crystal  symmetry  theory  result
Ag1 Ga4 La5  P4/mmm  r²SCAN  mean atoms-in-molecules (AIM) charge on La 1.21 e; mean atoms-in-molecules (AIM) charge on Ag -1.12 e; mean atoms-in-molecules (AIM) charge on Ga -1.23 e
Br6 K2 Na1 Tl1  P21/c  r²SCAN+rVV10  mean atoms-in-molecules (AIM) charge on K 0.85 e; mean atoms-in-molecules (AIM) charge on Na 0.87 e; mean atoms-in-molecules (AIM) charge on Tl 1.18 e; mean atoms-in-molecules (AIM) charge on Br -0.63 e